We ran rev-vdW-DF2 on atomic H adsorbed on Si-terminated C54-TiSi2(111) precovered with 10.3 CH3 per nm² (slab area 1.36 × 10⁻¹⁴ cm² per cell) (remark: the surface itself rearranges; the layer rearranges into a lower form than its reference; the layer has a lower arrangement that the search missed; may include a further rebuilding of the surface) and found that its shortest interfacial H–Si bond, adsorbate H to surface Si is 1.60 Å and its shortest interfacial H–Ti bond, adsorbate H to surface Ti is 1.89 Å.